First-principles data

According to DFT (r2SCAN), a Ga atom (bonded to 5 O; 2.94 Å from the defect) at an O vacancy holding one H (charge +1; as H on metal; the missing O was bonded to 3 Ga; nearest metals Ga at 1.9 Å, Ga at 2.2 Å, Ga at 2.6 Å, Ga at 2.7 Å and Ga at 2.9 Å) in Ga2O3 in the amorphous state (remark: not checked against measurements; a learned potential made the glass; without the cell's charged background, about 0.2 eV higher per unit of positive charge; with the core hole its sign may differ) has an initial-state Ga 1s binding-energy shift (relative to its element's mean in the defect-free film) of -0.02 eV and an initial-state Ga 1s binding-energy shift (relative to the same atom without the defect) of 0.09 eV.